compound & space group & system & method & effective mass of electrons [m_e] \\
\hline
orthorhombic HfZrSi$_{2}$O$_{8}$ & Amm2, No. 38 & - & LDA & 0.40 \\
rhombohedral PbCd$_{3}$S$_{4}$ & R3m, No. 160 & - & r²SCAN & 0.29 \\
rhombohedral MgBi$_{2}$TiO$_{6}$ & R3, No. 146 & under biaxial strain of -0.8% in the (0001) plane & RPBE & 0.92 \\
hexagonal K$_{6}$ZnS$_{4}$ & P6$_{3}$mc, No. 186 & uniaxially strained by -1.5% along [11-20] & GGA-PBEsol & 0.35 \\